DFT results

Compound & System & Method & Remark & Result \\
\hline
polar orthorhombic (Pca21) ZrO2 with Gd on 3.12% of the cation sites, Sc on 3.12% of the cation sites and compensating vacancies on 1.56% of the O sites & stress-free, one quasi-random Zr30GdScO63 cell, single domain, axis 1 the long one and 3 along the polarization as counted from fluorite & r2SCAN & not checked against measurements & piezoelectric coefficient d33 -1.7 pm/V; piezoelectric coefficient d31 -3.2 pm/V; piezoelectric coefficient d32 -2.7 pm/V; piezoelectric coefficient d15 -3.3 pm/V; piezoelectric coefficient d24 9.3 pm/V; film piezoelectric modulus d33,f under substrate clamping, along c -3.47 pm/V \\
cation-codoped polar orthorhombic HfO₂ containing Gd (12.5% of cation sites) and Ta (12.5% of cation sites) & zero stress, single Hf₂₄Gd₄Ta₄O₆₄ SQS, single domain, axis 1 ∥ long axis, axis 3 ∥ P (fluorite reference) & HSE06 & not checked against measurements & piezoelectric coefficient d33 -2.4 pm/V; piezoelectric coefficient d31 -7.5 pm/V; piezoelectric coefficient d32 -1.3 pm/V; piezoelectric coefficient d15 -5.5 pm/V; piezoelectric coefficient d24 6.8 pm/V; film piezoelectric modulus d33,f under substrate clamping, along c -4.43 pm/V \\
polar orthorhombic ZrO₂ with both Sn substitution (3.12% of cation sites) and uncompensated O-site vacancies (3.12% of O sites) & zero stress, single Zr₃₁SnO₆₂ SQS, single domain, axis 1 ∥ long axis, axis 3 ∥ P (fluorite reference) & LDA & not checked against measurements & piezoelectric coefficient d33 -4.2 pm/V; piezoelectric coefficient d31 -0.8 pm/V; piezoelectric coefficient d32 -4.1 pm/V; piezoelectric coefficient d15 -2.8 pm/V; piezoelectric coefficient d24 9.4 pm/V; film piezoelectric modulus d33,f under substrate clamping, along c -5.93 pm/V \\
wurtzite GaN with Ca on 25% of the cation sites and Ta on 12.5% of the cation sites & stress-free, one quasi-random Ga30Ca12Ta6N48 cell, single domain & r2SCAN+rVV10 & this method missed its lab check; functionals disagree widely & piezoelectric coefficient d33 6.3 pm/V; film piezoelectric modulus d33,f under substrate clamping, along c 1.76 pm/V \\
polar Pca21 HfO₂ containing 6.25 Y atoms per 100 cation sites and 1.56 compensating vacancies per 100 O sites (dopants successively filling adjacent cation sheets normal to [001]) & zero stress, Hf₃₀Y₂O₆₃ supercell, single domain, axis 1 ∥ long axis, axis 3 ∥ P (fluorite reference) & PBEsol & not checked against measurements & piezoelectric coefficient d33 -2.1 pm/V; piezoelectric coefficient d31 -2.0 pm/V; piezoelectric coefficient d32 -2.2 pm/V; piezoelectric coefficient d15 -2.0 pm/V; piezoelectric coefficient d24 7.8 pm/V; film piezoelectric modulus d33,f under substrate clamping, along c -3.44 pm/V \\
Hf₀.₅Zr₀.₅O₂ (Pca2₁) doped with Ti at 6.25% of the cation sublattice & zero stress, single Hf₁₅Zr₁₅Ti₂O₆₄ SQS, single domain, axis 1 ∥ long axis, axis 3 ∥ P (fluorite reference) & HSE06 & not checked against measurements & piezoelectric coefficient d33 -2.2 pm/V; piezoelectric coefficient d31 -9.2 pm/V; piezoelectric coefficient d32 -2.2 pm/V; piezoelectric coefficient d15 -7.9 pm/V; piezoelectric coefficient d24 5.8 pm/V; film piezoelectric modulus d33,f under substrate clamping, along c -4.46 pm/V \\
Gd-doped wurtzite AlN with Gd on 16.7% of cation sites & unstressed single-domain crystal, disorder represented by a single Al₄₀Gd₈N₄₈ quasirandom cell & r2SCAN & the same calculation in r2SCAN+rVV10 missed its lab check & piezoelectric coefficient d33 7.7 pm/V; piezoelectric coefficient d31 -3.4 pm/V; piezoelectric coefficient d15 -4.2 pm/V; film piezoelectric modulus d33,f under substrate clamping, along c 5.09 pm/V \\
cation–anion codoped Pca2₁ ZrO₂ (Nb on 12.5% of cation sites, N on 6.25% of anion sites) & zero stress, single Zr₂₈Nb₄O₆₀N₄ SQS, single domain, axis 1 ∥ long axis, axis 3 ∥ P (fluorite reference) & r2SCAN+rVV10 & not checked against measurements & piezoelectric coefficient d33 -1.7 pm/V; piezoelectric coefficient d31 -4.0 pm/V; piezoelectric coefficient d32 -3.4 pm/V; piezoelectric coefficient d15 -4.3 pm/V; piezoelectric coefficient d24 9.7 pm/V; film piezoelectric modulus d33,f under substrate clamping, along c -3.99 pm/V \\